PBEsol ΔSCF on r2SCAN+rVV10 geometries gives an F atom (bonded to W) of intact adsorbed WF6 on hydroxylated α-Al2O3(0001) surface with 15.3 bridging OH groups per nm² (adsorbate coverage of 0.73 per nm²) (remark: not checked against measurements; a bond of the surface opens; less sure, as electrons probably drifted into a level that the hole pulls down) a ΔEB(F 1s) relative to W-bonded F in WF6 gas of -3.45 eV.

r2SCAN+rVV10//rev-vdW-DF2 predicts that the formation of Al(N(CH3)2)3* and Cl* from Al(N(CH3)2)3Cl* on the Al-terminated (001) facet of θ-phase CuAl2 (remark: this method puts whole depositions too far uphill) has a surface reaction energy ΔE, each adsorbate in its own cell of 0.40 eV.